Simulation summary

| compound | symmetry | method | result |
|---|---|---|---|
| Au1 Br2 Cl1 Rb4 | P2/m | LDA | Hill shear modulus 8.45 GPa; E_VRH 22.38 GPa; Poisson's ratio (Voigt–Reuss–Hill average) 0.324; polycrystalline longitudinal elastic wave velocity v_l 2.760 km/s; polycrystalline shear wave velocity 1.409 km/s; Debye temperature from elastic constants 142.6 K |
| ordered Ba0.5Sr0.5NiPb3 | Amm2 | PET-OMat-S (machine-learned potential) | Hill shear modulus 15.31 GPa; E_VRH 41.24 GPa; highest zone-center phonon frequency of the computed cell 175.4 cm^-1; Poisson's ratio (Voigt–Reuss–Hill average) 0.347; polycrystalline longitudinal elastic wave velocity v_l 2.659 km/s; polycrystalline shear wave velocity 1.288 km/s |
| Cu5 Ni3 | Cmmm | EAM (force field) | Hill shear modulus 67.84 GPa; E_VRH 173.2 GPa; Poisson's ratio (Voigt–Reuss–Hill average) 0.277; polycrystalline longitudinal elastic wave velocity v_l 4.960 km/s; polycrystalline shear wave velocity 2.757 km/s; Debye temperature from elastic constants 405.2 K |
| HfTi2Al4 | I4/mmm | PET-OMAD-S (machine-learned potential) | Hill shear modulus 64.43 GPa; E_VRH 160.0 GPa; elastic stiffness constant C11 186.5 GPa; elastic stiffness constant C12 87.43 GPa; elastic stiffness constant C13 63.51 GPa; elastic stiffness constant C33 142.8 GPa |
| Ag1 Al2 Au1 O4 | P-6m2 | SevenNet-l3i5 (machine-learned potential) | Hill shear modulus 56.45 GPa; E_VRH 151.6 GPa; elastic stiffness constant C11 271.5 GPa; elastic stiffness constant C12 97.57 GPa; elastic stiffness constant C13 80.41 GPa; elastic stiffness constant C33 398.6 GPa |
| Cd3Zn2Te5 | Cm | HSE06 | Hill shear modulus 17.87 GPa; E_VRH 47.00 GPa; Poisson's ratio (Voigt–Reuss–Hill average) 0.315; polycrystalline longitudinal elastic wave velocity v_l 3.430 km/s; polycrystalline shear wave velocity 1.783 km/s; Debye temperature from elastic constants 185.8 K |
| ordered Hg0.2Zn0.1Cd0.7S0.4Se0.6 | Cm | PET-OMAD-S (machine-learned potential) | Hill shear modulus 16.07 GPa; E_VRH 43.92 GPa; highest zone-center phonon frequency of the computed cell 297.2 cm^-1; alloy formation enthalpy from the R3m parent compounds HgZn4S2Se3 and HgCd4S2Se3 1.809 meV per atom; Poisson's ratio (Voigt–Reuss–Hill average) 0.367; polycrystalline longitudinal elastic wave velocity v_l 3.606 km/s |
| Ag4Cl2IBr | I-4 | PET-OMAD-S (machine-learned potential) | Hill shear modulus 3.78 GPa; E_VRH 10.95 GPa; highest zone-center phonon frequency of the computed cell 190.0 cm^-1; alloy formation enthalpy from the I-42d parent compounds Ag2ClBr and Ag2ClI -0.240 meV per atom; Poisson's ratio (Voigt–Reuss–Hill average) 0.449; polycrystalline longitudinal elastic wave velocity v_l 2.795 km/s |